Simulation summary

| formula | space group | case | method | remark | result |
|---|---|---|---|---|---|
| alpha-quartz SiO$_{2}$ | - | complex of gallium on the silicon site and interstitial lithium, charge +1, spin 1/2, about C1 symmetry, nucleus: Li with 4 O at 1.93 to 2.00 Å, 1 Si at 2.59 Å and 1 Ga at 2.63 Å, part of the defect, 3.97 Å from the atom with the most spin | HSE | HSE06, which gave the structure, may spread the hole too far | smallest-magnitude principal component of the ⁷Li HFC tensor -0.53 MHz; ⁷Li A-tensor eigenvalue with the second-largest absolute value 0.58 MHz; largest-magnitude principal value of the ⁷Li hyperfine tensor -0.72 MHz |
| reconstruction of the F-bearing fluorinated ($\bar{1}$11) facet of m-HfO$_{2}$, after HF adsorption (4.6 molecules nm⁻²) | - | removal of one surface atom as HfF4(g), 1.31 nm² slab cell | HSE06//r2SCAN+rVV10 | not checked against measurements; a rebuilt layer, which a real surface needn't reach; an upper bound | removal energy of the most easily removed site found, with surface species providing any ligands 1.42 eV |
| Nb_3 on clean Si(100)-p(2×2) with buckled dimers | - | most stable configuration found, no reaction with the surface | r2SCAN+rVV10 | this method missed its lab check; may include a change of the surface itself; an atom lies within the surface; a much lower form may have been missed; rests on an intact structure that is metastable against reacting with the surface; the flat form isn't level | formation energy per atom relative to the bulk metal 0.82 eV; binding energy per atom relative to free atoms (positive = bound) 5.94 eV |
| splitting of surface-bound CH$_{3}$CH$_{2}$I into surface-bound CH$_{2}$CH$_{2}$I and H on the ruthenium (0001) surface already carrying 1.9 cyclopentadienyl ligands per square nanometer | - | slab cell with a surface area of 1.59 nm² | harmonic transition-state theory on RPBE//rev-vdW-DF2 | the saddle is mainly another motion than the bond's breaking; may be too fast, as any rise to the separated fragments isn't counted; a reactant or product has no intact minimum; further bonds break past the saddle | base-10 logarithm of the forward reaction rate constant in s⁻¹ at 200 °C 11.3; base-10 logarithm of the forward reaction rate constant in s⁻¹ at 300 °C 11.6; base-10 logarithm of the forward reaction rate constant in s⁻¹ at 400 °C 11.9 |
| α-Al2O3 | R-3c | C on O's site next to Si on Al's site, charge +2, spin 1/2, about C1 symmetry, nucleus: Al with 6 O at 1.83 to 2.01 Å, 2.95 Å from the atom with the most spin | PBEsol on HSE06 geometries | the isotropic part lacks core polarization | ²⁷Al Fermi contact coupling A$_{iso}$ 19.1 MHz; ²⁷Al dipolar hyperfine coupling b (A$_{∥}$ = a$_{iso}$ + 2b) 1.76 MHz |
| amorphous Y2O3 | - | one He atom, at one cell's lowest site, centred 2.43 Å from the nearest atom of the undisturbed glass, closest contact He to Y 2.46 Å, at rest | r2SCAN+rVV10 | a learned potential made the glass | net Bader charge of the helium atom -0.04 e; max. glass-atom displacement 0.09 Å; ΔE$_{strain}$ of the amorphous host 0.01 eV |